Calculated properties

* gas-phase oxidative addition WCp2 + Cl2 → WCp2Cl2: ωB97X-D3(BJ) (remark: spin-contaminated) S(TS) − S(separated reactants) at 298 K and 1 bar on the singlet spin surface -126.6 J/(mol K), ZPE(TS) − ΣZPE(isolated reactants) for the singlet path 1.7 kJ/mol
* reactant adduct in the vapor-phase ligand-exchange step InH2(CH3) + BH3 → InH3 + BH2CH3, spin-zero state: ωB97X-D3(BJ) B–C distance (bond formed in the reaction) 3.71 Å, MBO(B–C) for the bond formed during the reaction 0.00
* gaseous SeHF, name: fluorohydridoselenium: G0W0@ωB97X-D3(BJ)//ωB97X-D3(BJ) (remark: not checked against measurements) binding energy of occupied level 6, counted from the highest, with levels of like energy grouped 23.3 eV, binding energy of occupied level 7, counted from the highest, with levels of like energy grouped 36.8 eV
* V_O near an interface of HfO2/SiO2/Si(001), 0.8 Å into a-SiO2 from interface 3, where SiO2 meets HfO2 (second interface), neighbours: 2 Hf, 1 Si: HISS (remark: one site in one model; the defect moves or rebonds away from this site; not converged with the cell's size; the same calculation in HSE06 missed its lab check) effective correlation energy U (negative for negative-U behavior), charge state +1 -1.16 eV
* C on O's site with added H near the interface of amorphous SiO2 on β-Ga2O3(-201), 3.2 Å into the β-Ga2O3 from interface 1: r²SCAN (remark: one site in one model; one charge is only metastable; the passivant doesn't stay bonded at the defect; includes a wider rearrangement of the stack; an unsure charge correction; its depth differs with its charge; the same calculation in HSE06 missed its lab check) E(+5/+4) − EV(β-Ga2O3) 3.54 eV
* clean m-HfO2(-111), C atom (bonded to 3 H and N; C-N 1.44 Å; one of 7 alike) of intact adsorbed Sn(NMe2)4, adsorbed at a surface density of 0.76 × 10¹⁴ per cm²: PBEsol ΔSCF on r²SCAN+rVV10 geometries (remark: not checked against measurements) C 1s binding energy shift with respect to C bound to 3 H and one N in gas-phase TDMASn -0.80 eV
* In-Zn-O in the amorphous phase (In:Zn at. ratio 2:1), In atom (bonded to 6 O; 2.80 Å from the defect) at an O vacancy with one H 2.5 Å away (charge -1; as H on metal; the missing O was bonded to 4 In; the metals nearest to the vacant site are In at 1.6 Å, In at 1.9 Å, In at 2.4 Å, In at 2.6 Å and Zn at 3.6 Å): r²SCAN (remark: not checked against measurements; a learned potential made the glass; it may ionize in a larger cell; metals trap two of the electrons, and in HSE06 such forms are almost never as stable as charge +1; without the cell's charged background, about 0.2 eV higher per unit of positive charge; with the core hole its sign may differ) initial-state ΔBE(In 1s) vs. the In mean in the defect-free film -0.28 eV, defect-induced initial-state shift in the In 1s binding energy of the same atom -0.07 eV
* gaseous CCl3O, name: trichloromethoxy radical: binary-encounter-Bethe (BEB) theory on G0W0 levels//ωB97X-D3(BJ) (remark: not checked against measurements) total EI cross section (12 eV) 0.0196 Å², total EI cross section (15 eV) 1.29 Å², total EI cross section (20 eV) 4.07 Å², total EI cross section (30 eV) 8.24 Å², total EI cross section (50 eV) 11.9 Å², total EI cross section (70 eV) 12.8 Å²
* Ge, V_Ge-Sb_Ge complex, at the measured lattice, charge -2, spin 1/2, about Cs symmetry, nucleus: Ge with 4 Ge at 2.46 to 2.53 Å, 2.53 Å from the atom with the most spin, mean of 2 alike: PBEsol on HSE06 geometries (remark: probably depends on the cell's size; the isotropic part lacks core polarization) isotropic ⁷³Ge hyperfine constant -16.4 MHz, ⁷³Ge anisotropic hf coupling A_aniso (A∥ = A_iso + 2A_aniso) -2.47 MHz
* the aqueous cleavage of the Si-O bond of Si(GeH3)3-OH (a cluster model of SiGe) by H3PO4, 3 further explicit waters, etchant at 1 mol/L, direct path with no adduct: ωB97M-V/SMD//B3LYP-D4 (remark: this method missed its lab check) reactant-complex free energy at 25 °C, referenced to the free reactants 22.4 kJ/mol, transition-state Gibbs energy measured from the separated reactants, for formation of one Si-O bond, breaking of another and transfer of H, 25 °C 67.8 kJ/mol, product-complex free energy at 25 °C, referenced to the free reactants 10.3 kJ/mol
* HCHO adsorbed on Rh(111) precovered with 1.9 acac per nm², 1.57 nm² cell, acac: acetylacetonate: optB88-vdW//rev-vdW-DF2 (remark: the same calculation in rev-vdW-DF2 missed its lab check on clean surfaces) adsorption energy ΔE_ads (exothermic negative) -1.15 eV
* monoclinic ZrO2 (space group P21/c), Ca on Zr's site next to Nb on Zr's site, charge -1, atom: O with 1 Nb at 1.85 Å, 1 Zr at 2.19 Å and 1 Ca at 2.28 Å, 1.9 Å from the defect: r²SCAN O Bader charge q (ground state) -1.17 e, defect-induced change in the Bader charge on oxygen 0.13 e
* gas-phase ligand exchange between Al(C2H5)2(CH3) and Zn(C2H5)2 to form Al(C2H5)3 and Zn(C2H5)(CH3): ωB97X-D3(BJ) d(Al-C) for the reacting bond of reactant 1 1.96 Å, MBO(Al–C) for the reacting bond in the first reactant 1.08, Hirshfeld charge of Al in the first reactant 0.58 e, second reactant's reacting Zn–C bond length 1.96 Å, Zn–C Mayer bond order in the second reactant (reacting bond) 0.97, Hirshfeld atomic charge q(Zn) in the second reactant 0.48 e
* reaction of HF2⁻ with SiF3-C6H5 in water that breaks the Si-C bond (cluster model of an as-made or post-plasma low-k film), 3 added explicit waters, c(etchant) = 1 mol/L, along the associative path: ωB97M-V/SMD//B3LYP-D4 (remark: this method missed its lab check; no saddle was found, so a constrained structure stands in for it) electronic energy ΔE of the first TS (formation of the silicon-fluorine bond) with the isolated reactants as zero -27.8 kJ/mol
* amorphous In-Ga-Zn-O (In:Ga:Zn = 4:1:1), O atom (bonded to 2 In and 1 Ga; 3.09 Å from the defect) at an O vacancy (charge +2; the missing O was bonded to 2 In and 1 Zn; nearest metals In at 2.3 Å, Zn at 2.4 Å, In at 2.6 Å, Zn at 2.9 Å and In at 3.1 Å): LAK on r²SCAN geometries (remark: such values missed their lab check; a learned potential made the glass) ¹⁷O QCC (C_Q) 4.46 MHz
* GaAlSb2 (space group P-4m2), Ir on Al's site, an ordered alloy: r²SCAN+rVV10 distance between Ir and its nearest neighbor Sb in the +1 charge state 2.55 Å, magnitude of the Ir displacement from its lattice site for defect charge +1 0.03 Å
* Ru(0001), with a quarter layer of O in hcp hollows (2×2), surface Ru atom (bonded to H, O and 9 Ru; 1.1 Å below the adsorbate-free surface's top heavy atom) beside the adsorbed product of the step MeOH → OMe* + H* (MeOH dissociates at a bond to H), coverage 0.99 per nm²: r²SCAN on r²SCAN+rVV10 geometries (remark: the product may have lower forms) ground-state QTAIM charge of Ru 0.27 e, Q_Bader of Ru (final state, incl. core-hole charge) -0.05 e
* aqueous cleavage of the Si-O bond of SiH(SiH3)2-OH (a cluster model of silicon) by F⁻, 3 added explicit waters, c(etchant) = 1 mol/L, along the associative path: ωB97M-V/SMD//B3LYP-D4 (remark: this method missed its lab check) ΔEel(separated reactants → product complex) 23.7 kJ/mol
* reactant complex of the gas-phase abstraction Co(acac)2 + O → Co(CH3C(O)CHC(CH2)O)(acac) + OH, sextet; acac: acetylacetonate: PW6B95-D3(BJ)//ωB97X-D3(BJ) (remark: not checked against measurements) H − H(separated reactants) at 298 K -100.4 kJ/mol
* α-cristobalite SiO2(101) with a single-silanol density of 4.9 nm⁻², band of the O-H stretch of hydrogen-bonded OH bonded to Si (one mode per cell) at the reacting site after the step Ta-O-H* + HfCl4 → Ta-O-HfCl3* + HCl (earlier: TaCl5 binds at O-H and loses Cl as HCl, then H2O replaces the grafted group's Cl with OH, releasing HCl (four times)), cell covering 1.6 square nanometres: r²SCAN+rVV10 (remark: the product may have lower forms) average length of the stretching bonds 0.977 Å, k∥ (Cartesian, interatomic, along the bond) 42.3 eV/Å², hydrogen-bonded H···O separation 1.85 Å
* cubic In2O3, Ag_In, In site, CN = 6 (O), d_avg = 2.19 Å, M = 0 μB (q = 0), 1 μB (q = -1): HISS (remark: such values missed their lab check) vertical optical emission energy, conduction band to defect, charge 0 before capture 0.14 eV, vertical photoionisation energy for electron release from charge state -1 2.51 eV
* SiH2I2 adsorbed on the Si-terminated (111) face of C54-type TiSi2 after preadsorption of 5.9 I atoms per nm², 1.36 nm² of surface per periodic cell: rev-vdW-DF2 (remark: this method missed its lab check on clean surfaces; the layer has a lower arrangement that the search missed) adsorption energy ΔE_ads (exothermic negative) -0.52 eV
* initially clean α-Al2O3(1-102) slab in which 6.6 oxygen atoms per nm² have each been exchanged for 2 Cl, reaction O(surface) + Cl2(g) → 2 Cl(surface) + 1/2 O2(g), simulation cell with a 1.22 nm² cross-section parallel to the surface: rev-vdW-DF2//r²SCAN+rVV10 (remark: not checked against measurements; a rebuilt layer, which a real surface needn't reach) integral reaction energy at this coverage, averaged from zero coverage 0.12 eV
* Ru-doped Σ13 (510)[001] symmetric tilt GB in fcc Cu, on Cu sites, solute coverage 3.07 atoms/nm²: r²SCAN nearest-neighbor Ru-Cu distance (shortest) 2.61 Å, Q_Bader of solute Ru 0.01 e, grain boundary expansion relative to the clean boundary, measured along the boundary normal -0.04 Å
* rhombohedral perovskite AlLaO3, Zn diffusing interstitially, path: the lowest for long-range travel, charge +2: HSE06 (remark: not checked against measurements) activation barrier for hopping 1.03 eV
* interstitially incorporated Be in amorphous Ni50Zr50, largest interstitial voids as initial sites, relaxed, arithmetic mean over sites: r²SCAN (remark: not checked against measurements; a learned potential made the glass) heat of solution relative to bulk Be -0.11 eV
* β-Si3N4(0001) with F and NH coverages of 6.0 and 6.0 nm⁻², etch step (*N)2(*NH)SiF + HF(g) + HF(g) → (*N)(*NH)SiF2 + *NH + HF(g) (HF breaking the Si-N back bond (to *N), with a second HF as the proton's relay), computational cell spanning 1.50 nm² in the surface plane: rev-vdW-DF2//r²SCAN+rVV10 (remark: not checked against measurements; a better way to the gas may need less; the product has a lower form) desorption energy of the gas-phase product 0.28 eV
* thermal atomic layer deposition of HfSi on Si-terminated HfSi(210) (cell setting b < c < a) using HfCl4 followed by SiCl4 and then H2, doses: 10 Pa for 2 s then 100 Pa for 10 s then 100 Pa for 10 s, with 5 s purges: a mean-field microkinetic model on rev-vdW-DF2 (worse than guessing on published processes) (remark: this model missed its lab check; some by-products' volatility is assumed; no growth of HfSi; that may be false, as this functional puts deposition too far uphill) net growth per cycle of hafnium at a deposition temperature of 100 °C 0.00 atoms/nm², net growth per cycle of silicon at a deposition temperature of 100 °C 0.00 atoms/nm², net growth per cycle of hafnium at a deposition temperature of 300 °C 0.00 atoms/nm², net growth per cycle of silicon at a deposition temperature of 300 °C 0.00 atoms/nm², net growth per cycle of hafnium at a deposition temperature of 400 °C 0.00 atoms/nm², net growth per cycle of silicon at a deposition temperature of 400 °C 0.00 atoms/nm²
* Ge-doped AlSb (F-43m, 5.4×10²⁰ cm⁻³, 3.12% of Al sites substituted), non-SOC calculation, ordered array of charge-neutral dopants, undoped r2SCAN+rVV10 cell parameters: r²SCAN (remark: not checked against measurements) calculated dopant-induced band-gap change ΔEg between host-derived band edges 0.027 eV
* elementary step N2H4* + F* → NH2NH* + HF* on Pt(111): rev-vdW-DF2 N–H distance in the transition state, breaking bond 1.35 Å, dTS(H-F), forming bond 1.10 Å, imaginary frequency of the transition state (magnitude, rigid slab) 164 1/cm, net adsorbate charge at the transition state from Bader analysis -0.15 e
* amorphous InGaZnO4 of low density (4.75 g/cm³), O atom (neighbours Ga at 1.86 Å (which has 4 O), Ga at 1.87 Å (4 O), In at 2.17 Å (5 O); 2.55 Å from the defect) at an O vacancy (charge +2; the missing O was bonded to 3 In and 1 Ga; nearest metals In at 2.0 Å, In at 2.2 Å, Ga at 2.4 Å, In at 2.8 Å and Zn at 3.6 Å): r²SCAN with a full core hole (remark: such values missed their lab check; a learned potential made the glass; includes a lasting rearrangement of the glass) chemical shift of the O K absorption edge onset vs. the same atom with the defect absent -0.48 eV, change in oxygen K-edge X-ray absorption centroid energy from that of the same atom without the defect -0.57 eV
* bare (0001)-oriented cobalt surface, O atom (in C5MoO5; bonded to C, and to Co of the surface; one of 2 alike) of the adsorbed product of the step Mo(CO)6 → Mo(CO)5* + CO*, adsorbed at a surface density of 1.19 × 10¹⁴ per cm²: RPBE ΔSCF on r²SCAN+rVV10 geometries (remark: its lab check passed, but had no case like this; the product may have lower forms) O 1s core-level binding energy relative to EF (calibrated against one experimental peak) 530.93 eV